bare TiN(100) slab, reaction MoO2Cl2 → MoO2Cl* + Cl* at a full inhibitor layer of butyltrihydroxysilane (bound by Si(nBu)(OH)3 → SiC4H11O3* + ½ H2; 5.6 per nm²), slab cell with a surface area of 1.78 nm²
functional: optB88-vdW//r²SCAN+rVV10
remark: not checked against measurements; from a constrained structure, not a true saddle; its electronic state is in doubt
transition-state energy (relative to the separated reactants): 5.25 eV
activation barrier (from the adsorbed state): 5.70 eV
shift of the transition-state energy by the inhibitor (inhibited less uninhibited surface, each at its best site): 8.73 eV

amorphous SiO2 film surface with an areal OH density of 4.1/nm², reaction O-H* + Mo(NtBu)2(NMe2)2 → O-Mo(NtBu)2(NMe2)* + HNMe2 (Mo(NtBu)2(NMe2)2 = bis(tert-butylimido)bis(dimethylamido)molybdenum) at a full inhibitor layer of trimethoxy(propyl)silane (bound by Si(nPr)(OMe)3 + H* → SiC5H13O2* + CH4O; 2.8 per nm²), slab cell with a surface area of 1.45 nm²
functional: ωB97M-V//r²SCAN+rVV10
remark: not checked against measurements; from a constrained structure, not a true saddle; one patch of a glass that a learned potential made; the slab has a lower form
transition-state energy (relative to the separated reactants): 3.71 eV
activation barrier (from the adsorbed state): 4.67 eV